With transition-state theory on r2SCAN+rVV10, we obtain for one HF molecule in Si<sub>44</sub>O<sub>66</sub> model of amorphous SiOₓ with x = 1.5 (at one cell's bottleneck, in a ring of 7 Si and 5 O atoms, centred 2.16 Å from the nearest atom of the undisturbed glass, closest contact H to O 1.61 Å) (remark: not checked against measurements; the glass is a bond-switching model; uncertain by an order of magnitude or more; a real film may be far more permeable) a log10 permeability coefficient (mol m⁻¹ s⁻¹ Pa⁻¹) for that cell at 200 °C, dilute gas of -15.7, a log10 permeability coefficient (mol m⁻¹ s⁻¹ Pa⁻¹) for that cell at 400 °C, dilute gas of -15.6 and a log10 permeability coefficient (mol m⁻¹ s⁻¹ Pa⁻¹) for that cell at 900 °C, dilute gas of -15.3.
Calculations on one triplet O2 molecule in borosilicate glass with an atomic ratio B:Si = 4:15 (modeled as Si<sub>30</sub>B<sub>8</sub>O<sub>72</sub>) (at one cell's bottleneck, in a ring of 7 Si, 3 B and 10 O atoms, centred 2.49 Å from the nearest atom of the undisturbed glass, closest contact O to O 2.65 Å) with transition-state theory on r2SCAN+rVV10 (remark: not checked against measurements; the glass is a bond-switching model; the search can miss sites where the gas takes an electron or reacts; uncertain by an order of magnitude or more; a real film may be far more permeable) yield a log10 permeability coefficient (mol m⁻¹ s⁻¹ Pa⁻¹) for that cell at 25 °C, dilute gas of -17.3, a log10 permeability coefficient (mol m⁻¹ s⁻¹ Pa⁻¹) for that cell at 200 °C, dilute gas of -16.2, a log10 permeability coefficient (mol m⁻¹ s⁻¹ Pa⁻¹) for that cell at 400 °C, dilute gas of -15.6 and a log10 permeability coefficient (mol m⁻¹ s⁻¹ Pa⁻¹) for that cell at 900 °C, dilute gas of -14.9.
With transition-state theory on r2SCAN+rVV10, we obtain for one Kr atom in non-crystalline La<sub>2</sub>Si<sub>2</sub>O<sub>7</sub> (in the limiting constriction of one cell, whose centre lies 1.67 Å from the nearest atom of the undistorted network, shortest contact 2.85 Å for Kr···O) (remark: not checked against measurements; a learned potential made the glass; bonds of the glass change; a lower path may be missing; the top is approximate, as no saddle converged; uncertain by an order of magnitude or more; a real film may be far more permeable) a log10 permeability coefficient (mol m⁻¹ s⁻¹ Pa⁻¹) for that cell at 25 °C, dilute gas of -68.9, a log10 permeability coefficient (mol m⁻¹ s⁻¹ Pa⁻¹) for that cell at 200 °C, dilute gas of -48.8, a log10 permeability coefficient (mol m⁻¹ s⁻¹ Pa⁻¹) for that cell at 400 °C, dilute gas of -38.6 and a log10 permeability coefficient (mol m⁻¹ s⁻¹ Pa⁻¹) for that cell at 900 °C, dilute gas of -28.2.
With transition-state theory on r2SCAN+rVV10, we obtain for one He atom in non-crystalline LaAlO<sub>3</sub> (at one cell's bottleneck, in a ring of 2 Al, 2 La and 4 O atoms, centred 1.79 Å from the nearest atom of the undisturbed glass, closest contact He to O 2.08 Å) (remark: not checked against measurements; a learned potential made the glass; uncertain by an order of magnitude or more; a real film may be far more permeable) a log10 permeability coefficient (mol m⁻¹ s⁻¹ Pa⁻¹) for that cell at 25 °C, dilute gas of -31.0, a log10 permeability coefficient (mol m⁻¹ s⁻¹ Pa⁻¹) for that cell at 200 °C, dilute gas of -24.5 and a log10 permeability coefficient (mol m⁻¹ s⁻¹ Pa⁻¹) for that cell at 400 °C, dilute gas of -21.2.